First-principles data

formula	space group	case	functional	computed smallest direct gap [eV]
HfZrO₄	Pc	(001) in-plane biaxial strain of +0.8%	HSE06@PBE	6.153